Calculated properties

| crystal | symmetry | case | method | remark | surface energy [J/m²] |
|---|---|---|---|---|---|
| MnCr2O6 | P42/mnm | (201) surface | DFT-r2SCAN | - | 1.13 |
| Cd3ZnSn4As8 | P-4, no. 81 | (103) slab | r2SCAN+rVV10 | - | 0.76 |
| NdAc3Be4O10 | P1 | (110) surface | DFT-r2SCAN | - | 1.13 |
| Na2CaMg3Al2S8 | P1, no. 1 | (1-10) slab | DFT-r2SCAN | - | 0.48 |
| NaAl(CN2)2 | C2/m, no. 12 | (11-1) slab | DFT-r2SCAN | - | 0.43 |
| Be2GeO4 | I-4 | (112) surface | DFT-r2SCAN | - | 1.42 |
| HgS | Pnma | (010) surface | DFT-r2SCAN | - | 0.10 |
| In4AsP3 | I-42m, no. 121 | (102) slab | r2SCAN+rVV10 | - | 0.81 |
| Sc2SiBSe | R3m, no. 160 | (0001) slab | DFT-PBEsol | - | 1.35 |
| barium hexafluoropalladate | R-3m, no. 166 | (11-20) slab | DFT-r2SCAN | - | 0.28 |
| titanium trialuminide | I4/mmm, no. 139 | (116) slab | DFT-r2SCAN | - | 1.67 |
| La3AlTe6 | Cmc21 | (111) surface | DFT-r2SCAN | - | 0.45 |
| hafnium titanate | Pca21, no. 29 | (121) slab | DFT-r2SCAN | - | 1.19 |
| LaBiO4 | C2/c, no. 15 | (010) slab | DFT-r2SCAN | - | 0.83 |
| BPH4 | Amm2 | (013) surface | r2SCAN+rVV10 | may be polar | 0.35 |
| FeCoAl | P3m1, no. 156 | (01-12) slab | DFT-r2SCAN | - | 2.17 |
| C14H24 | C2/m, no. 12 | (001) slab | r2SCAN+rVV10 | - | 0.05 |
| bismuth tantalate | Pnna, no. 52 | (010) slab | DFT-r2SCAN | may be polar | 1.56 |
| Na12MgZn12In4Ge16 | I-43m | (211) surface | DFT-r2SCAN | perhaps lowered by a distortion | 0.27 |
| SnGeSi2 | I-42d, no. 122 | (100) slab | DFT-r2SCAN | - | 1.06 |
| Cs2PbGe | R3, no. 146 | (12-32) slab | DFT-r2SCAN | perhaps lowered by a distortion | 0.24 |
| SbSiTe3 | R-3 | (0001) surface | r2SCAN+D4 | - | 0.12 |
| Co17Al15 | P4/mmm | (001) surface | DFT-r2SCAN | - | 2.37 |
| MgCd2As2 | P42/nmc, no. 137 | (100) slab | r2SCAN+rVV10 | - | 0.70 |
| LaPt4Cu | P-6m2 | (10-11) surface | DFT-r2SCAN | - | 1.63 |
| TiPdPb | Fmm2 | (111) surface | DFT-r2SCAN | may be polar | 1.32 |
| Cs2KCrF6 | Fm-3m | (111) surface, another cut | DFT-r2SCAN | may be polar | 0.63 |
| LiMoOBr2F3 | P-1, no. 2 | (011) slab | r2SCAN+rVV10 | perhaps lowered by a distortion | 0.14 |
| LaYTi2O5S2 | I4mm | (101) surface | DFT-r2SCAN | - | 1.00 |
| Al5BiSb4 | R3m, no. 160 | (11-23) slab | r2SCAN+rVV10 | - | 0.79 |
| Heusler Ru2TiAl | Fm-3m | (210) surface | DFT-r2SCAN | - | 2.68 |
| CaPr2YZn2 | P21/m, no. 11 | (101) slab | DFT-r2SCAN | - | 0.90 |